Calculated properties

According to dielectric-dependent range-separated hybrid r2SCAN, isolated tantalum adatom on an unsupported 2H-WSe$_2$ monolayer (remark: the same atoms are lower as another defect; such values missed their lab check) has a (0/+) defect level above the top of the valence band of 1.19 eV, a (0/+) defect level below the bottom of the conduction band of 1.39 eV, a (+1/0) charge transition level relative to the vacuum level of -4.58 eV, a (-/0) defect level above the top of the valence band of 1.99 eV, a (-/0) defect level below the bottom of the conduction band of 0.59 eV and a (0/-1) charge transition level relative to the vacuum level of -3.78 eV.

According to DD-RSH-CAM, an Y-on-Al substitution (Y$_{Al}$) in zinc-blende aluminum monophosphide (F$\bar{4}$3m) (remark: not converged with the cell's size; a charge may not be stable) has a (+/2+) defect level above the top of the valence band of 0.10 eV, a (+/2+) defect level below the bottom of the conduction band of 2.39 eV, a (0/+) defect level above the top of the valence band of 0.25 eV and a (0/+) defect level below the bottom of the conduction band of 2.24 eV.

At the DD-RSH-CAM level, Si on Ti's site in cubic SrTiO3 (Pm-3m) (remark: the carriers may be the host's own; a charge may not be stable) shows a (0/2+) defect level above the top of the valence band of 1.36 eV and a (0/2+) defect level below the bottom of the conduction band of 2.91 eV.

At the DFT-HSE06 level, a Re-on-Zr substitution (Re$_{Zr}$) in ZrO$_2$ (zirconium(IV) oxide) (Pca2$_1$) (remark: spin-orbit coupling matters here, and is left out; less sure for a partly filled d or f shell; the host's gap may be too narrow) shows a (0/+) defect level above the top of the valence band of 2.96 eV, a (0/+) defect level below the bottom of the conduction band of 2.56 eV, a (-/0) defect level above the top of the valence band of 4.35 eV, a (-/0) defect level below the bottom of the conduction band of 1.18 eV, a (3-/-) defect level above the top of the valence band of 4.72 eV and a (3-/-) defect level below the bottom of the conduction band of 0.81 eV.